formula, space group, theory, result
Ca2Mg6Ge3, P-62m, r2SCAN, D(EF) 0.28 per eV per atom
Y₂Pd₄GaSn₃, P4̄m2, r2SCAN, σ_abs/V for a small spherical nanoparticle in water at λ = 400–700 nm 26 μm²/μm³; σ_abs/V for a small spherical nanoparticle in water at λ = 700–1350 nm 6.4 μm²/μm³
Sr₂PtAuAl₄, Amm2, r2SCAN, C11 119 GPa; C12 53.5 GPa; C13 27.0 GPa; C22 152 GPa; C23 28.5 GPa; C33 85.3 GPa
CsKP, P3̄m1, r2SCAN+rVV10, calculated VBM–CBM gap 0.0 eV
Cm2Zr2O7, Fd-3m, r2SCAN, nearest-neighbour Zr–O distance 2.09 Å; Cm–O nearest-neighbor distance 2.31 Å
Ba₆Mg₇, R3̄m, r2SCAN, ΔEf 0.0 eV atom⁻¹
LaCu3Au2, P6/mmm, r2SCAN, Cu NQCC (absolute value) 31.3 MHz; position of the highest-frequency peak in the copper NQR spectrum 15.7 MHz
MnGaAlSe₄, I4̄, r2SCAN+rVV10, electron occupation of the 4p subshell per selenium atom 4.7; barycentre of the filled part of the Se 4p band referenced to the valence band edge Ev -2.39 eV
La₂CuPtO₆, P2₁/m, r2SCAN, ΔEf -2.3 eV atom⁻¹
WMn₃Pt₁₂, P4/mmm, r2SCAN, ωp 3.43 eV; √⟨v_F²⟩ 3.11 ×10⁵ m/s; figure of merit ρ0λ 15.0 ×10⁻¹⁶ Ω m²; minimum unscreened plasma frequency 2.56 eV; max. plasma freq. 3.79 eV; resistivity–mean free path product along the best axis 12.6 ×10⁻¹⁶ Ω m²
Ca2Ag4Zn3Ga, P-4m2, r2SCAN, unscreened Drude plasma frequency ħω_p 5.83 eV; minimum Drude plasma frequency over polarization directions 5.00 eV; lowest plasmon frequency 10.41 eV; plasmonic FOM (−Re ε/Im ε) at 633 nm 2.2; fraction of incident sunlight absorbed by an opaque specimen 18 %; fraction of daylight transmitted by a 10-nm-thick film 38 %
RhAuGe2, R-3m, r2SCAN, ΔEf -0.1 eV atom⁻¹
Hf₂CoAs₂, P6₃/mmc, r2SCAN, ΔEf -0.9 eV atom⁻¹
La2Rh3Ir3B4, P2/m, r2SCAN, absorptive part of the interband relative permittivity at 3 eV 15; absorptive part of the interband relative permittivity at 5 eV 9.0
Pb₇Br₂F₁₂, P6̄, r2SCAN, electron occupation of the 6s subshell per lead atom 1.9; barycentre of the filled part of the Pb 6s band referenced to the valence band edge Ev -4.89 eV; electron occupation of the 6p subshell per lead atom 0.7; barycentre of the filled part of the Pb 6p band referenced to the valence band edge Ev -3.34 eV; electron occupation of the 4p subshell per bromine atom 5.4; barycentre of the filled part of the Br 4p band referenced to the valence band edge Ev -0.87 eV
YScAu₂, Amm2, r2SCAN, ΔEf -0.9 eV atom⁻¹
MnRu₂Zn, P4/mmm, r2SCAN, σ_abs/V for a small spherical nanoparticle in water at λ = 400–700 nm 12 μm²/μm³; σ_abs/V for a small spherical nanoparticle in water at λ = 700–1350 nm 3.2 μm²/μm³
LaNiIn₃, I4mm, r2SCAN, G 29.4 GPa; Young's modulus 77.7 GPa; ν 0.32; ρ 7.63 g cm⁻³; bulk modulus 73.3 GPa; universal anisotropy index (5G_V/GR + KV/KR − 6) 0.59
BiCr₂SbO₈, Cmmm, r2SCAN+U, bulk elastic modulus 206 GPa
La3Ru2In3, C2/m, r2SCAN, C46 -1.5 GPa
ZrNi3Zn2, P-3m1, r2SCAN, ρλ figure of merit along the worst transport axis 26.0 ×10⁻¹⁶ Ω m²; transport spin polarization Pt -4 %
TiZn₂Ga, P4/mmm, r2SCAN, C11 210 GPa; C12 80.6 GPa; C13 70.3 GPa; C33 199 GPa; C44 85.3 GPa; C66 90.9 GPa
CoPd₁₂Pt₃, P4/mmm, r2SCAN, nearest-neighbour Co–Pd distance 2.69 Å; dNN(Pd–Pd) 2.69 Å; nearest-neighbour Pd–Pt distance 2.76 Å
Na₂Sc₃Cl₈, Cm, r2SCAN, convex hull distance ΔE_hull 30 meV atom⁻¹; cohesive energy per atom 4.05 eV atom⁻¹; ρ 2.46 g cm⁻³